Al2O3 with a BaCr overlayer
functional: r2SCAN
remark: a learned potential made the glass; this method failed a lab check: effective work function on HfO₂
effective workfunction Φ_eff: 3.362 eV

ZrO2 with a crystalline Zr3Ta overlayer, with 4.5 O/nm² at the interface
functional: r2SCAN
remark: a learned potential made the glass; this method failed its lab check
effective workfunction Φ_eff: 3.639 eV

crystalline Hf3YN4 on amorphous HfSiO4 with 7 O/nm² between them
functional: r2SCAN
remark: a learned potential made the glass; this method failed its lab check
effective workfunction Φ_eff: 4.581 eV

HfSiO4 with a largely disordered BaNi overlayer, with 4.5 O/nm² at the interface
functional: r2SCAN
remark: a learned potential made the glass; this method failed its lab check
effective workfunction Φ_eff: 3.473 eV

ZrO2 with a BiLu overlayer
functional: r2SCAN
remark: a learned potential made the glass; this method failed a lab check: effective work function on HfO₂
effective workfunction Φ_eff: 3.563 eV

HfO2 with a crystalline Ir3Ni overlayer, with 4.5 O/nm² at the interface
functional: r2SCAN
remark: a learned potential made the glass; this method failed its lab check
effective workfunction Φ_eff: 5.474 eV

HfO2 with a Ba3Cr overlayer
functional: r2SCAN
remark: a learned potential made the glass; this method failed a lab check: effective work function on HfO₂
effective workfunction Φ_eff: 3.242 eV

largely disordered LaPt on amorphous Al2O3 with 4.5 O/nm² between them
functional: r2SCAN
remark: a learned potential made the glass; this method failed its lab check
effective workfunction Φ_eff: 3.374 eV

Al2O3 with a crystalline ScWN2 overlayer, with 2 O/nm² at the interface
functional: r2SCAN
remark: a learned potential made the glass; this method failed its lab check
effective workfunction Φ_eff: 4.601 eV

crystalline W3Al on amorphous ZrO2 with 2 O/nm² between them
functional: r2SCAN
remark: a learned potential made the glass; this method failed its lab check
effective workfunction Φ_eff: 3.988 eV

ZrO2 with a CoPt overlayer
functional: r2SCAN
remark: a learned potential made the glass; this method failed a lab check: effective work function on HfO₂
effective workfunction Φ_eff: 4.807 eV

Al2O3 with a crystalline AgW overlayer
functional: r2SCAN
remark: a learned potential made the glass; this method failed its lab check
effective workfunction Φ_eff: 3.974 eV

Al2O3 with a crystalline IrNi overlayer, with 4.5 O/nm² at the interface
functional: r2SCAN
remark: a learned potential made the glass; this method failed its lab check
effective workfunction Φ_eff: 5.656 eV

HfSiO4 with a Nb3Ni overlayer
functional: r2SCAN
remark: a learned potential made the glass; this method failed a lab check: effective work function on HfO₂
effective workfunction Φ_eff: 4.199 eV

crystalline CuMo on amorphous ZrO2
functional: r2SCAN
remark: a learned potential made the glass; this method failed its lab check
effective workfunction Φ_eff: 3.911 eV

HfO2 with a MoZr overlayer
functional: r2SCAN
remark: a learned potential made the glass; this method failed a lab check: effective work function on HfO₂
effective workfunction Φ_eff: 3.565 eV

Al3Ru on amorphous HfO2
functional: r2SCAN
remark: a learned potential made the glass; this method failed a lab check: effective work function on HfO₂
effective workfunction Φ_eff: 3.366 eV

HfO2 with a largely disordered Be3Ta overlayer, with 4.5 O/nm² at the interface
functional: r2SCAN
remark: a learned potential made the glass; this method failed its lab check
effective workfunction Φ_eff: 3.717 eV

RuW on amorphous ZrO2
functional: r2SCAN
remark: a learned potential made the glass; this method failed a lab check: effective work function on HfO₂
effective workfunction Φ_eff: 4.186 eV

SiO2 with a Ru3Sr overlayer
functional: r2SCAN
remark: a learned potential made the glass
effective workfunction Φ_eff: 3.127 eV
work function Φ of the detached electrode: 2.383 eV
work per unit area to separate the interface without relaxation: 1.957 J/m^2

Co3Os on amorphous SiO2
functional: r2SCAN
remark: a learned potential made the glass
effective workfunction Φ_eff: 4.273 eV
work function Φ of the detached electrode: 4.474 eV
work per unit area to separate the interface without relaxation: 0.909 J/m^2

crystalline Hf3MoC4 on amorphous ZrO2 with 2 O/nm² between them
functional: r2SCAN
remark: a learned potential made the glass; this method failed its lab check
effective workfunction Φ_eff: 4.762 eV

crystalline IrRu on amorphous ZrO2 with 2 O/nm² between them
functional: r2SCAN
remark: a learned potential made the glass; this method failed its lab check
effective workfunction Φ_eff: 5.064 eV

Al2O3 with a crystalline Ti3Mo overlayer, with 2 O/nm² at the interface
functional: r2SCAN
remark: a learned potential made the glass; this method failed its lab check
effective workfunction Φ_eff: 3.700 eV

HfO2 with a largely disordered IrTl overlayer, with 4.5 O/nm² at the interface
functional: r2SCAN
remark: a learned potential made the glass; this method failed its lab check
effective workfunction Φ_eff: 5.044 eV

ZrO2 with an Al3Pt overlayer
functional: r2SCAN
remark: a learned potential made the glass; this method failed a lab check: effective work function on HfO₂
effective workfunction Φ_eff: 3.648 eV

Al2O3 with a crystalline Mo3Sc overlayer, with 4.5 O/nm² at the interface
functional: r2SCAN
remark: a learned potential made the glass; this method failed its lab check
effective workfunction Φ_eff: 3.813 eV

Mo3Nb on amorphous Al2O3
functional: r2SCAN
remark: a learned potential made the glass; this method failed a lab check: effective work function on HfO₂
effective workfunction Φ_eff: 4.038 eV

HfO2 with a crystalline AgIr overlayer, with 2 O/nm² at the interface
functional: r2SCAN
remark: a learned potential made the glass; this method failed its lab check
effective workfunction Φ_eff: 5.201 eV

HfSiO4 with a crystalline NbTaC2 overlayer, with 7 O/nm² at the interface
functional: r2SCAN
remark: a learned potential made the glass; this method failed its lab check
effective workfunction Φ_eff: 4.421 eV

Al2O3 with a TaW overlayer
functional: r2SCAN
remark: a learned potential made the glass; this method failed a lab check: effective work function on HfO₂
effective workfunction Φ_eff: 3.752 eV

Al2O3 with an Ag3Os overlayer
functional: r2SCAN
remark: a learned potential made the glass; this method failed a lab check: effective work function on HfO₂
effective workfunction Φ_eff: 4.146 eV